Simulation summary

Q: What does r2SCAN give for Si diffusion in Cu (bulk) (remark: this method missed its lab check)?
A: The Em of the substitutional Si–Cu vacancy pair is 0.77 eV.